compound & case & theory & remark & estimated outward kinetic energy E$_{k}$ retained by the arsenic atom after ejection by a recoil of 6.337 eV [eV] & estimated outward kinetic energy E$_{k}$ retained by the arsenic atom after ejection by a recoil of 6.686 eV [eV] & estimated outward kinetic energy E$_{k}$ retained by the arsenic atom after ejection by a recoil of 7.443 eV [eV] \\
\hline
initially bare GaAs(110), then modified (added Cl: 3.0 per nm²) & recoil ejection of As from the surface, kick along the outward normal to the As atom, which has 2 As-Ga and 1 As-As bonds to the surface and lies 0.50 Å below the highest atom, 1.35 nm² cell at 0 K & r²SCAN molecular dynamics & not checked against measurements & 0.46 & 0.94 & 1.84 \\